Calculated properties

r²SCAN gives CsPbI2Br (space group P4/mmm) (remark: doubtful: it includes the strain energy of another functional's geometry) a relative total energy (Pmmm phase taken as zero) of -20.05 meV atom⁻¹.

PET-OMat-S (machine-learned potential) gives Pb2SSe (space group R-3m) a relative total energy (Pmmm phase taken as zero) of -2.86 meV atom⁻¹.

LDA predicts that MnCo<sub>3</sub> (space group Pm-3m) (remark: not the ground state; doubtful: it includes the strain energy of another functional's geometry) has a relative total energy (Pmmm phase taken as zero) of 2.68 meV atom⁻¹.